Calculated properties

crystal & symmetry & system & method & result & experiment \\
\hline
Sc$_{2}$GeSiO$_{7}$ & Cm & under biaxial strain of -1.5% in the (001) plane & PBEsol & lattice parameter along the a axis 6.380 angstrom; cell length b 8.483 angstrom; c 4.885 angstrom; calculated density 3.881 g cm⁻³; average nearest-neighbour interatomic distance 1.750 angstrom; min. Ge–1NN distance 1.754 angstrom & - \\
ZnTe & F-43m & - & PBEsol & lattice parameter along the a axis 6.069 angstrom; calculated density 5.735 g cm⁻³; average nearest-neighbour interatomic distance 2.628 angstrom; min. Te–1NN distance 2.628 angstrom; largest Te–ligand distance in the first coordination shell 2.628 angstrom & a = 6.1 Å (cubic), density 5.636 g/cm³ (cubic, single crystal, 298 K) \\
Fe$_{3}$AsO$_{4}$F$_{3}$ & R3 & - & PBE+U & lattice parameter along the a axis 13.33 angstrom; c 3.758 angstrom & - \\
η2-AlCu & - & under biaxial strain of +0.8% in the (100) plane & PBE & lattice parameter along the a axis 12.10 angstrom; cell length b 4.131 angstrom; c 6.978 angstrom; calculated density 5.270 g cm⁻³; average nearest-neighbour interatomic distance 2.479 angstrom; min. Al–1NN distance 2.403 angstrom & unstrained AlCu (η, C2/m): density 5.31 g/cm³ \\
SmNiGa & Pnma & - & PBE & lattice parameter along the a axis 7.021 angstrom; cell length b 4.379 angstrom; c 7.332 angstrom & - \\
4H-carborundum & - & under biaxial strain of +2.4% in the (0001) plane & PBE & lattice parameter along the a axis 3.168 angstrom; c 10.09 angstrom; calculated density 3.038 g cm⁻³; average nearest-neighbour interatomic distance 1.906 angstrom; min. Si–1NN distance 1.903 angstrom; largest Si–ligand distance in the first coordination shell 1.931 angstrom & unstrained SiC (4H, P63mc): a = 3.08 Å (may contain about 1 at% Al, X-ray diffraction); unstrained SiC (mixed 4H and 6H, P63mc): density 3.21 g/cm³ (ceramic, sintered with 1.5 wt% C added, about 0.6 wt% O in powder) \\
Fe$_{6}$Co$_{2}$PtNi$_{3}$ & Pm & - & PBE & lattice parameter along the a axis 5.764 angstrom; cell length b 3.573 angstrom; c 7.225 angstrom; calculated density 9.674 g cm⁻³; average nearest-neighbour interatomic distance 2.498 angstrom; lattice angle β of the conventional cell 108.1 degrees & - \\
InGaPSb & P3m1 & under biaxial strain of -1.2% in the (0001) plane & PBEsol & lattice parameter along the a axis 4.174 angstrom; c 6.998 angstrom; calculated density 5.303 g cm⁻³; average nearest-neighbour interatomic distance 2.469 angstrom; min. Sb–1NN distance 2.599 angstrom; largest Sb–ligand distance in the first coordination shell 2.816 angstrom & - \\
ZrCd2 & I4/mmm & -3% biaxial strain in the (001) plane & PBEsol & lattice parameter along the a axis 3.024 angstrom; c 13.16 angstrom; calculated density 8.720 g cm⁻³; average nearest-neighbour interatomic distance 3.024 angstrom; min. Zr–1NN distance 3.024 angstrom; largest Zr–ligand distance in the first coordination shell 3.077 angstrom & - \\
Nd$_{2}$NiZn$_{4}$Ga$_{4}$ & P4/mmm & - & PBE & lattice parameter along the a axis 4.327 angstrom; c 11.34 angstrom & - \\
NaCrO2 & C2/m & +3% uniaxial strain along [001] & PBEsol & lattice parameter along the a axis 5.012 angstrom; cell length b 2.975 angstrom; c 5.761 angstrom; calculated density 4.375 g cm⁻³; average nearest-neighbour interatomic distance 2.090 angstrom; min. Cr–1NN distance 2.003 angstrom & - \\
Nb$_{3}$Mo$_{3}$PtAl & Pmm2 & - & LDA & lattice parameter along the a axis 5.008 angstrom; cell length b 5.025 angstrom; c 4.990 angstrom; calculated density 10.43 g cm⁻³; average nearest-neighbour interatomic distance 2.566 angstrom & - \\